DFT results

formula; system; theory; remark; result
β-Si₃N₄(0001) substrate with reactive-site densities of 6.0 NH₂/nm² and 6.0 NH/nm²; "reaction N-SiH2(NEt2)* + NH2 → N-SiH(NH2)(NEt2)* + H (ligand's substitution by a radical; following N-H* + SiH2(NEt2)2 → N-SiH2(NEt2)* + HNEt2; the grafted Si is bonded to one NH of the surface), 1.50 nm² cell"; r2SCAN+rVV10; "not checked against measurements; an electron probably moves on adsorption; the surface has already gained unpaired spins"; adsorption energy prior to reaction, negative for binding -0.62 eV
SiO₂(101) (α-cristobalite, 4.9 single silanols/nm²); "reaction O-GaEt2* + H → O-GaEt(CH2CH2)* + H2 (hydrogen abstraction by a radical; following O-H* + GaEt3 → O-GaEt2* + C2H6; the grafted Ga is bonded to one O and one OH of the surface), 1.63 nm² cell"; HSE06-D3(BJ)//r2SCAN+rVV10; "not checked against measurements; no other adsorption site was searched"; adsorption energy prior to reaction (negative values indicate binding) 0.03 eV
InN (11-20) surface, otherwise clean; "reaction NH3(g) + C2H5* → NH2* + C2H6(g) (exchange with a surface group; the molecule's H atom bonds to the surface group's C atom, and the rest of the molecule stays on the surface) at a surface In atom, a neighbouring N bears H, 1.40 nm² cell"; rev-vdW-DF2//r2SCAN+rVV10; not checked against measurements; "adsorption energy prior to reaction, negative for binding -1.49 eV; energy change on going from the separated reactants to the separated products 0.11 eV; reaction energy at the most stable site found, from separated reactants to separated products -0.42 eV; E(adsorbed products) − E(separated reactants), before desorption -0.21 eV; ΔE_des of the gaseous product 0.32 eV"
H-terminated 4H-SiC(000-1), one H per top C atom; etch step (*Si)3CH + I(g) → (*Si)3C• + HI(g) (I• taking H), 0.98 nm² cell; HSE06-D3(BJ)//r2SCAN+rVV10; "not checked against measurements; its electronic state is in doubt; on the hexagonally stacked one of this polytype's two terraces; the gas has taken charge in one state, which semilocal DFT tends to put too low; without the halogen atom's spin-orbit coupling"; pre-reaction adsorption energy, negative for a bound state -0.54 eV
Si0.5Ge0.5(100)-(2×1), with one H on each dimer atom; etch step H2O2(g) → H2O (near the surface, with no covalent bond to it) + O (on the site's own Ge and its neighbour Si), with the surface's Ge-Si (the named bond) parted (the first reaction of H2O2 near the Ge-Si dimer bond of (*Si)2(*SiH)GeH), near the site: one Si atom starts bonded to H at 1.49, Ge at 2.38, Ge at 2.39, Ge at 2.44 Å, 1.22 nm² cell; HSE06-D3(BJ)//r2SCAN+rVV10 with a ωB97M-V cluster correction; "not checked against measurements; one random arrangement of the alloy"; "pre-reaction adsorption energy, negative for a bound state -0.24 eV; energy of the product relative to the separated reactants -4.80 eV"
Si(100)-(2×1), with one H on each dimer atom; reaction Si-H* + P(NMe2)3 → Si-P(NMe2)2* + HNMe2 (ligand exchange on a hydrogen-ended surface), 1.18 nm² cell; RPBE//r2SCAN+rVV10; not checked against measurements; "adsorption energy prior to reaction (negative values indicate binding) 0.32 eV; final-state energy with the by-product desorbed, referenced to the isolated reactants 0.13 eV; reaction energy from separated reactants to separated products at the most favorable site found 0.02 eV"
Ge(111) with a monolayer of H (one on each outermost Ge atom); etch step (*Ge)3GeH + CF3(g) → (*Ge)3Ge• + CHF3(g) (CF3• taking H), 1.25 nm² cell; HSE06-D3(BJ)//r2SCAN+rVV10; not checked against measurements; "pre-reaction adsorption energy (negative = favorable) -0.13 eV; ΣE(isolated products) − ΣE(isolated reactants) -1.53 eV; reaction energy ΔEr (free reactants to adsorbed products, desorption excluded) -1.69 eV; E_des of the gaseous product 0.16 eV"
hydroxylated β-Ga₂O₃(010) with 5.8 terminal and 5.8 bridging OH/nm²; "reaction O-In(NMe2)2* + H2O → O-In(NMe2)(OH)* + HNMe2 (co-reactant's ligand exchange; following O-H* + In(NMe2)3 → O-In(NMe2)2* + HNMe2; the grafted In is bonded to one O and two OH of the surface), 1.37 nm² cell"; RPBE//r2SCAN+rVV10; not checked against measurements; "adsorption energy prior to reaction, negative for binding 0.04 eV; reaction energy at the most stable site found, from separated reactants to separated products -1.34 eV; E(adsorbed products) − E(separated reactants), before desorption -0.40 eV"
bare wurtzite ZnO(10-10); reaction BCl3 → BCl2* + Cl* (dissociative adsorption), 1.34 nm² cell; HSE06-D3(BJ)//r2SCAN+rVV10; not checked against measurements; "adsorption energy prior to reaction (negative values indicate binding) -2.74 eV; E(product) − E(separated reactants) -3.04 eV"
fluorinated m-ZrO₂(-111) with 18.0 F/nm²; "ligand transfer F* + TiCl4 → Cl* + TiFCl3, which hands Cl to a top Zr atom (originally bonded to 5 F and 3 O; already with 2 Cl in place of as many F), 1.33 nm² cell"; ωB97M-V//r2SCAN+rVV10; "not checked against measurements; other bonds change too; the starting surface has a lower form; the surface is metastable, as it has a lower form"; pre-reaction adsorption energy, negative for a bound state -1.21 eV
amorphous Si2N2O with 1.7 NH2, 3.4 OH and 3.4 NH per nm²; etch step (*N)(*O)2Si(NH2) + HCl(g) → (*N)(*O)2SiCl + NH3(g) (HCl replacing NH2), at the Si that starts bonded to O at 1.63, O at 1.64, N at 1.71 and N at 1.72 Å, whose 1.71 Å bond breaks, 1.18 nm² cell; rev-vdW-DF2//r2SCAN+rVV10; "not checked against measurements; a proton is already shared or passed in the adsorbed state; one patch of a glass that a learned potential made; one site of one small amorphous model; the surface is metastable, as it has a lower form"; pre-reaction adsorption energy (negative = favorable) -0.76 eV
OH-terminated α-Al₂O₃(0001) with a bridging-OH coverage of 15.3 per nm²; reaction O-H* + VCl4 → O-VCl3* + HCl (first ligand exchange), 1.37 nm² cell; HSE06-D3(BJ)//r2SCAN+rVV10; "not checked against measurements; other bonds change too"; "adsorption energy prior to reaction, negative for binding -2.07 eV; energy change on going from the separated reactants to the separated products -1.10 eV; E(adsorbed products) − E(separated reactants), before desorption -1.61 eV; ΔE_des of the gaseous product 0.51 eV"
anatase TiO₂(001) ALD starting surface with 4.7 terminal hydroxyls (OH) per nm²; reaction O-H* + ZrCl4 → O-ZrCl3* + HCl (first ligand exchange), 1.28 nm² cell; RPBE//r2SCAN+rVV10; not checked against measurements; "adsorption energy prior to reaction, negative for binding 0.59 eV; energy change on going from the separated reactants to the separated products 0.53 eV; reaction energy at the most stable site found, from separated reactants to separated products 0.05 eV"
clean GaAs(111)A-2×2; "reaction AsH3(g) → AsH2* + H* (dissociative adsorption; AsH2 goes to the Ga atom and H to the As atom) at two bonded surface atoms (bare Ga and bare As), 1.66 nm² cell"; rev-vdW-DF2//r2SCAN+rVV10; not checked against measurements; "adsorption energy prior to reaction, negative for binding -0.31 eV; E(product) − E(separated reactants) -0.29 eV"
otherwise adsorbate-free AlN(11-20); "reaction H2(g) + C2H5* → H* + C2H6(g) (exchange with a surface group; the molecule's H atom bonds to the surface group's C atom, and the rest of the molecule stays on the surface) at a surface Al atom, a neighbouring N bears H, 1.07 nm² cell"; r2SCAN+rVV10; not checked against measurements; "adsorption energy prior to reaction (negative values indicate binding) -0.21 eV; final-state energy with the by-product desorbed, referenced to the isolated reactants -0.20 eV"